DFT results

Compound & System & Method & Remark & Result \\
\hline
La:HfO$_2$ in the antipolar Pbca phase with 12.5% cation-site substitution and compensating vacancies on 3.12% of the O sublattice, dopants filling adjacent polar-phase (001) cation planes in turn & stress-free, Hf28La4O62 cell & LDA & not checked against measurements & calculated bandgap (counting any defect levels) 3.82 eV \\
substoichiometric polar Pca2_1 Hf$_{0.5}$Zr$_{0.5}$O$_2$ with uncompensated oxygen vacancies occupying 3.12% of the O sublattice & (111) film at 0% biaxial strain, one quasi-random Hf16Zr16O62 cell, uniform polarization reversal with oxygen crossing the cation planes, through Pbcm & HSE06 on r2SCAN+rVV10 geometries & - & calculated bandgap (at the transition state) 2.68 eV \\